Calculated properties

formula	system	theory	remark	result
P in place of one Si atom 5.1 Å below the Si-terminated C49-TiSi2(021) surface	axes a < c < b	RPBE on rescaled rev-vdW-DF2 geometries	the same calculation in rev-vdW-DF2 missed its lab check on pure metals; the real surface would probably be partly covered by its own adatoms	ΔE for host + PH3(g) → host with P in place of one Si + 3/2 H2(g) + Si(s) 0.09 eV
Ru-doped stepped Mo(321) (one dopant atom on the Mo site 4.0 Å below the surface)	-	rev-vdW-DF2	this method missed its lab check on pure metals	substitution energy E_sub (Ru on the Mo site, elemental solid reference states) 0.53 eV
Pd substituting for one Si atom at a depth of 2.5 Å in Si-terminated tetragonal MoSi2(112)	-	r²SCAN+rVV10 on rescaled rev-vdW-DF2 geometries	the same calculation in rev-vdW-DF2 missed its lab check on pure metals	substitution energy E_sub (Pd on the Si site, elemental solid reference states) 1.92 eV; segregation energy ΔE_seg referenced to a like site 4.4 Å beneath the surface (negative values favour this site) -0.52 eV
one Ge atom filling a monovacancy 0.3 Å beneath the Ru(10-11) surface	-	RPBE on rescaled rev-vdW-DF2 geometries	the same calculation in rev-vdW-DF2 missed its lab check on pure metals	substitution energy E_sub (Ge on the Ru site, elemental solid reference states) -1.29 eV; segregation energy ΔE_seg referenced to a like site 4.4 Å beneath the surface (negative values favour this site) -1.54 eV
NiSi(111) slab with one Zn atom substituted at the Ni site 0.3 Å below its Ni/Si-terminated surface	shortest axis b, longest axis c, zinc relaxes out of the lattice site	rev-vdW-DF2	this method missed its lab check on pure metals	Zn-on-Ni substitutional formation energy E_form with chemical potentials from the elemental solids (Ni ferromagnetic) 0.92 eV; segregation energy ΔE_seg referenced to a like site 4.0 Å beneath the surface (negative values favour this site) -1.10 eV
Ge in place of one Rh atom 2.2 Å below the Rh(111) surface	-	r²SCAN+rVV10 on rescaled rev-vdW-DF2 geometries	the same calculation in rev-vdW-DF2 missed its lab check on pure metals; the slab may have a lower magnetic state	substitution energy E_sub (Ge on the Rh site, elemental solid reference states) -0.99 eV; segregation energy ΔE_seg referenced to a like site 4.3 Å beneath the surface (negative values favour this site) -0.34 eV
P in place of one Ni atom 3.8 Å below the Ni-terminated δ-Ni2Si(100) surface	axes b < a < c, P relaxes off the site	BEEF-vdW on rescaled rev-vdW-DF2 geometries	the same calculation in rev-vdW-DF2 missed its lab check on pure metals; the clean slab may be magnetic	substitution energy ΔE_sub (P source: PH3 gas minus 3/2 H2, Ni sink: bulk ferromagnetic Ni) 0.84 eV